Formula & Symmetry & Theory & a-axis lattice constant [Å] & Unit-cell edge length b [Å] & Lattice parameter c [Å] \\
\hline
Mn$_4$Y$_2$Ba$_2$O$_{11}$ & Cmmm, no. 65 & PBE+U & 8.155 & 15.48 & 3.838 \\